DFT results

We ran TASK on an O vacancy with 2 N in place of 2 O beside it near the interface of amorphous SiO2 on amorphous InGaZnO4 (model 2) (6.6 Å into the amorphous InGaZnO4 from interface 1) (remark: one site in one model; shallow levels aren't counted; involves a charge at which two N have bonded as N2 or its anion; the defect moves or rebonds away from this site; includes a wider rearrangement of the stack) and found that its thermodynamically stable charge state with EF at the valence band maximum of amorphous InGaZnO4 is 6 e.